DFT results

Ga3 In2 Sb5 [P1, triclinic] by r²SCAN -> a-axis length 4.458 Å, unit-cell parameter b 4.458 Å, c lattice constant 18.42 Å
WP [P-6m2], (11-20) surface, 11.2 Å film by LDA -> vacuum work function 4.94 eV
gallium antimonide (GaSb) [I-4m2, tetragonal] by PET-OMAD-S (machine-learned potential) -> V/N 22.9 A^3/atom
Cd2 S1 Se1 [P1, triclinic], arsenic-for-sulfur substitution (site 1 of 3), substituted fraction x = 1/6 by PBEsol -> substitution energy E_sub 2.16 eV
Hf1 O8 Si2 Zr1 [I-4, tetragonal] by LDA (remark: doubtful: it includes the strain energy of another functional's geometry) -> enthalpy of formation -3.47 eV/atom
Li1 Nb1 S3 [R3c, rhombohedral] by PBE -> V/N 19.6 A^3/atom
Al3 As1 N1 P1 [P3m1, trigonal], (11-20)-oriented surface, 7.3 Å thick film by PBE+D2 (remark: doubtful: it includes the strain energy of another functional's geometry) -> surface formation energy 0.58 J/m²
α-diplatinum silicide, (100)-oriented surface, 7.9 Å thick film by PBE -> mean density of states in a window of roughly ±0.2 eV centred on E_F 0.550 states/eV per atom
In2BiTe3 [P-3m1], (10-10) surface, 3.8 Å film by PBEsol -> theoretical E_g 0.00 eV
Hf1 O6 Pb1 Sr1 Zr1 [I-4, tetragonal] by optB88-vdW (remark: doubtful: it includes the strain energy of another functional's geometry) -> mixing energy relative to Sr2ZrHfO6 and Pb2ZrHfO6 in the I4/m structure -1.029 meV per atom
CdMg3SeTeS2 [Pmm2] by PBEsol -> bulk modulus 50 GPa
Ni1 Se1 Te1 [P3m1, trigonal], (11-20)-oriented surface, 3.7 Å thick film by revPBE -> surface formation energy 0.36 J/m²
chalcopyrite CuInS2 [I-42d], (110) surface, 7.8 Å film by PBEsol -> VBM depth below vacuum 5.14 eV [expt.: CuInS2 (I-42d): ionisation energy 5.05 eV]
Cr2Si2TeS5, sheet by PBE (remark: not the ground state; doubtful) -> maximum site-projected spin moment 2.770 Bohr magnetons
tin tetrafluoride (SnF4) [I4/mmm, tetragonal], 2D slab, 1-layer by rev-vdW-DF2 -> EA 6.94 eV
Hf2 S1 Se2 Te1 [P3m1, trigonal] by optB88-vdW (remark: doubtful) -> mean density of states in a window of roughly ±0.4 eV centred on E_F 0.154 states/eV per atom
Ba1 Bi1 Cl1 Sr1 [P4/mmm, tetragonal], (110)-oriented surface, 6.6 Å thick film by r²SCAN -> VBM depth below vacuum 3.41 eV
ScAlO3 [R3c], Zr substituting for Sc, 12.5% Zr by PBEsol -> net μ_spin per cell 1 Bohr magnetons, maximum site-projected spin moment 0.176 Bohr magnetons
Bi2 S1 Sb2 Se4 Te1 [Pm, monoclinic] by PBE+D3 (remark: doubtful: it includes the strain energy of another functional's geometry) -> enthalpy of formation -0.33 eV/atom
Bi1 La1 S3 [P3m1, trigonal], (11-20)-oriented surface, 9.2 Å thick film by HSE06@PBE -> theoretical minimum direct band gap 2.742 eV
As1 Nb1 P1 Ta1 [Imm2, orthorhombic] by PET-OMat-S (machine-learned potential) -> bulk modulus 182 GPa
molybdenite (molybdenum(IV) sulfide) [P6_3/mmc, hexagonal], iron-for-molybdenum substitution, +0.75% biaxial strain in the (0001) plane, 1/8 doping by HSE06 -> theoretical HOMO-LUMO gap 0.158 eV, net μ_spin per cell 2 Bohr magnetons, maximum site-projected spin moment 3.023 Bohr magnetons
Cd3 S3 Se1 Zn1 [Pmm2, orthorhombic] by Stillinger-Weber (force field) -> G_VRH 39.28 GPa, modulus of elasticity (Hill average) 98.09 GPa, mixing energy relative to Cd3ZnSe4 and Cd3ZnS4 in the Pmm2 structure 5.256 meV per atom
MoW3S8 [R3m], sheet, 2 layers by PBE+D3(BJ) -> cleavage energy 0.57 J/m²
Mg1 S1 Se1 Sn1 [R3m, rhombohedral], copper-for-magnesium substitution, substituted fraction x = 1/7 by LDA -> substitution energy E_sub 2.52 eV
O4 Si1 Sn1 [C222_1, orthorhombic] by HSE06 -> theoretical minimum direct band gap 4.929 eV
K4PtNi [R-3m] by PET-OMat-S (machine-learned potential) -> C44 5.87 GPa, ν_VRH 0.332, longitudinal sound speed in the polycrystalline material 2.407 km s⁻¹, transverse elastic wave velocity in the polycrystal 1.207 km s⁻¹, Debye temperature Θ_D from the average sound velocity 119.5 K
selenium (Se) [P3_121, trigonal], substitutional iodine atom, substituted fraction x = 1/27 by LDA -> theoretical HOMO-LUMO gap 0.000 eV
GST124 (GeSb2Te4) [R-3m, rhombohedral], (10-11)-oriented surface, 11.0 Å thick film by PBEsol (remark: doubtful) -> mean density of states in a window of roughly ±0.2 eV centred on E_F 0.222 states/eV per atom
K1 Na1 Nb1 O6 Ta1 [F-43m, cubic] by PBEsol -> D_calc 5.742 g/cm^3, mean nearest-neighbour (NN) spacing 2.147 Å, a-axis length 7.935 Å, avg. distance from K to its 12 NNs 2.805 Å, avg. distance from Na to its 12 NNs 2.805 Å
lithium fluoride (LiF) [Fm-3m, cubic], (001)-oriented surface, 9.8 Å thick film by HSE06+D3(BJ) -> VBM depth below vacuum 9.32 eV [expt.: LiF (Fm-3m): ionisation energy 12 eV (photoemission threshold, Eg + Ea)]
Pb4 S4 Sn1 Te1 [Cm, monoclinic] by PBEsol -> mixing energy relative to Pb4SnTe5 and Pb4SnS5 in the C2/m structure 16.94 meV per atom